HSE06 + one-dimensional multiphonon theory gives Mn at the B position (MnB) in BN (space group F$\bar{4}$3m) (net spin moment: 1 μB for charge +1, 2 μB for charge 0, metastable defect configuration for charge 0) (remark: a lower electronic state was found; other routes probably dominate; such values missed their lab check badly, and real capture can be far faster) a hole trapping cross-section at 300 K, direct multiphonon mechanism, trap charge 0 before capture of 5.8e-21 cm², a hole trapping cross-section at 150 K, direct multiphonon mechanism, trap charge 0 before capture of 3.6e-21 cm², a hole trapping cross-section at 450 K, direct multiphonon mechanism, trap charge 0 before capture of 1.4e-20 cm², a nonradiative hole capture coefficient at 300 K, direct multiphonon emission, for a centre initially in charge state 0 of 6.7e-14 cm³/s and an E$_a$(σ$_p$) near 300 K, q = 0 before capture of 0.04 eV.

r2SCAN + one-dimensional multiphonon theory with HSE06 coupling predicts that Mg at the Hf position neighboring a H interstitial (Mg$_\text{Hf}$–H$_\text{i}$) in monoclinic HfO$_2$ (total magnetic moment 1 μB for q = 0 and 0 μB for q = -1) (remark: one charge is never the lowest (negative U); the host also self-traps holes; from an extrapolated curve; such values missed their lab check badly, and real capture can be far faster) has a hole trapping cross-section at 300 K, direct multiphonon mechanism, trap charge -1 before capture of 1.3e-16 cm².

DD-r2SCAN + one-dimensional multiphonon theory with HSE06 coupling predicts that In on Si's site next to interstitial Ni in diamond cubic Si (space group Fd-3m) (net spin 0 μB at charge +1 and 1 μB at charge 0) (remark: such values missed their lab check badly, and real capture can be far faster) has a hole trapping cross-section at 300 K, direct multiphonon mechanism, trap charge 0 before capture of 1.1e-14 cm².

r2SCAN + one-dimensional multiphonon theory with HSE06 coupling predicts that Be on Ga's site next to a vacancy of As in zinc-blende GaAs (space group F-43m) (net spin 0 μB at charge 0 and 1 μB at charge -1, in a metastable form at charge 0) (remark: one charge is never the lowest (negative U); one vibration describes it poorly; such values missed their lab check badly, and real capture can be far faster) has a direct nonradiative multiphonon electron capture cross section at T = 300 K, initial charge state 0 of 1.9e-16 cm².

DD-r2SCAN + one-dimensional multiphonon theory with HSE06 coupling gives C at the Si position neighboring a N vacancy defect (CSi–VN) in β-Si$_3$N$_4$ (space group P6$_3$/m) (on N bonded to 3 Si at 1.74 Å on average, magnetization 0 μB per cell at charge -1 and 1 μB per cell at charge -2, not the lowest-energy form at charge -1) (remark: depends on where the coupling is taken; such values missed their lab check badly, and real capture can be far faster) a direct nonradiative multiphonon electron capture cross section at T = 300 K, initial charge state -1 of 4.2e-23 cm².

HISS + one-dimensional multiphonon theory with HSE06 coupling gives Ru at the Ti position (RuTi) in antiferrodistortive SrTiO$_3$ (total magnetic moment 3 μB for q = +1 and 2 μB for q = 0) (remark: depends on the cell's size; may include a distortion of the host itself; from an extrapolated curve; other routes probably dominate; such values missed their lab check badly, and real capture can be far faster) a direct nonradiative multiphonon electron capture cross section at T = 300 K, initial charge state +1 of 5.3e-17 cm².

HISS + one-dimensional multiphonon theory with HSE06 coupling predicts that In at the Ga position neighboring a Ga vacancy defect (InGa–VGa) in GaN (total magnetic moment 1 μB for q = -2 and 0 μB for q = -3) (remark: such values missed their lab check badly, and real capture can be far faster) has a direct nonradiative multiphonon electron capture cross section at T = 300 K, initial charge state -2 of 5.6e-21 cm².

HISS + one-dimensional multiphonon theory with HSE06 coupling predicts that vanadium at the Hf position in HfSiO$_4$ (space group I4$_1$/amd) (total magnetic moment 0 μB for q = +1 and 1 μB for q = 0) (remark: such values missed their lab check badly, and real capture can be far faster) has a hole trapping cross-section at 300 K, direct multiphonon mechanism, trap charge 0 before capture of 1.7e-16 cm².

DD-r2SCAN + one-dimensional multiphonon theory with HSE06 coupling gives K at the Ga position (KGa) in β-Ga$_2$O$_3$ (Ga site surrounded by 6 O atoms averaging 2.00 Å away, m$_{tot}$(q = -1) = 1 μB, m$_{tot}$(q = -2) = 0 μB) (remark: one charge is never the lowest (negative U); such values missed their lab check badly, and real capture can be far faster) a direct nonradiative multiphonon electron capture cross section at T = 300 K, initial charge state -1 of 3.3e-24 cm².

HISS + one-dimensional multiphonon theory with HSE06 coupling predicts that C at the O position (CO) in α-Al$_2$O$_3$ (space group R$\bar{3}$c) (total magnetic moment 1 μB for q = +1 and 2 μB for q = 0) (remark: one charge is never the lowest (negative U); a lower electronic state was found; the carrier changes its orbital on the way; one vibration describes it poorly; from an extrapolated curve; such values missed their lab check badly, and real capture can be far faster) has a direct nonradiative multiphonon electron capture cross section at T = 300 K, initial charge state +1 of 2.4e-14 cm².

HSE06 + one-dimensional multiphonon theory predicts that Bi at the Sn position (BiSn) in cassiterite (SnO$_2$) (total magnetic moment 1 μB for q = 0 and 0 μB for q = -1) (remark: such values missed their lab check badly, and real capture can be far faster) has a direct nonradiative multiphonon electron capture cross section at T = 300 K, initial charge state 0 of 3.4e-14 cm², a direct nonradiative multiphonon electron capture cross section at T = 150 K, initial charge state 0 of 4e-14 cm², a direct nonradiative multiphonon electron capture cross section at T = 450 K, initial charge state 0 of 3.2e-14 cm², a nonradiative electron capture coefficient at 300 K, direct multiphonon emission, for a center initially in charge state 0 of 8.2e-07 cm³/s and an activation energy of the electron capture cross-section near 300 K, charge state 0 of 0.00 eV.

HISS + one-dimensional multiphonon theory with HSE06 coupling predicts that Co at the In position (CoIn) in bixbyite In$_2$O$_3$ (on In bonded to 6 O at 2.18 Å on average, magnetization 1 μB per cell at charge +1 and 2 μB per cell at charge 0, not the lowest-energy form at charge 0) (remark: a lower electronic state was found; from an extrapolated curve; other routes probably dominate; depends on where the coupling is taken; such values missed their lab check badly, and real capture can be far faster) has a direct nonradiative multiphonon electron capture cross section at T = 300 K, initial charge state +1 of 4.7e-18 cm².